Simulation summary

intermetallic LiSn3 (F-43m), compare: mixture by PBEsol against the same mixture → ΔE vs. competing-phase mixture (PBEsol) 75 meV per atom
HgO2 (C2/m) by r²SCAN with spin-orbit coupling → r2SCAN+SOC band gap 0.44 eV, topologically nontrivial band gap (r2SCAN) 0.00 eV
zinc tungsten oxide ZnWO4 (P2/c) by hybrid DFT (HSE06) → computed energy band gap 4.40 eV
intermetallic LiIrIn2 (Fm-3m) by phonons alone in r²SCAN, at 300 K → r2SCAN electron mean free path at 300 K 11.7 nm
N3PTi (Cc) by DFT (r2SCAN) → r2SCAN-calculated ε_inf 5.69
Li2TeS3 (P21/c) by hybrid DFT (HSE06) → atomic volume 20.6 Å3/atom
RbK2TbCl6 (R3) by DFT (r2SCAN) → hydrostatic piezoelectric coefficient d_h 13.4 pC/N, largest shear piezoelectric strain constant 27.4 pC/N
layered perovskite La2O7Ti2 (P21) by DFT (r2SCAN) → elastic shear modulus 69 GPa, tensile modulus 179 GPa
BaO3Te (P-1) by r²SCAN, averaged at 300 K → direction-averaged hole mass 1.77 m_0
intermetallic Li6AlSn (P4/mmm) by r²SCAN, for the best-conducting or the mean polarisation → energy of the lowest-lying plasmon mode for the most conducting or the mean polarization 2.29 eV
silver aluminum chloride AgAlCl4 (Pmn21) by r²SCAN+rVV10 → magnetic moment 0.00 μ_B/atom
Rb2MgCl4 (I4/mmm) by hybrid DFT (HSE06) → computed energy band gap 6.37 eV
Ag2H3LiS3 (Cm) by DFT (r2SCAN) → computed energy band gap 1.93 eV
lithium palladium hydride Li2PdH4 (Cmce) by DFT (r2SCAN) → mean refractive index change per unit pressure 62.85 10⁻³ per GPa, maximum acousto-optical figure of merit n⁶p²/(ρv³) for longitudinal sound waves 262.57 10⁻¹⁵ s³/kg, max. Brillouin FOM (n⁷p²/ρv) 7432.3 10⁻⁹ m² s/kg
Rb2MgSiSe4 (C2) by r²SCAN+rVV10 → atomic volume 31.2 Å3/atom
lanthanum nickel antimonide LaNiSb (P63/mmc) by DFT-PBEsol → fully quasi-harmonic average linear thermal expansivity at 300 K using the PBEsol functional 10.8 10⁻⁶/K, PBEsol percentage of the other modes' thermal expansion cancelled at 300 K by phonons that stiffen on expansion 1 %
rubidium palladium selenide Rb2Pd3Se4 (Fddd) by DFT (r2SCAN) → E_form -0.83 eV atom⁻¹
TlTaSe2 (P63/mmc) by DFT-PBEsol → electrical resistivity anisotropy ratio (max/min) 1.02, intrinsic (phonon-limited) resistivity along the easy transport direction at 300 K 119.36 μΩ-cm, electrical resistivity of a square nanowire 8 nm wide at 300 K 153.1 μΩ-cm
zirconium niobium arsenide ZrNbAs (Pnma) by DFT (r2SCAN) → E_form -0.99 eV atom⁻¹
sodium lithium mercury sulfide NaLiHgS2 (P3m1) by DFT (r2SCAN) → atomic volume 20.6 Å3/atom
LaGeAsO6 (P312) by DFT-PBEsol → atomic volume 12.3 Å3/atom
lanthanum osmium iodide La4OsI4 (C2/c) by DFT (r2SCAN) → atomic volume 38.7 Å3/atom
yttrium aluminum antimonide Y5Al2Sb (Cmcm) by r²SCAN, from the Fermi surface → mean free-carrier plasma frequency ω_pl 1.27 eV
calcium molybdenum boride CaMoB4 (Cmmm) by DFT (r2SCAN) → E_form -0.39 eV atom⁻¹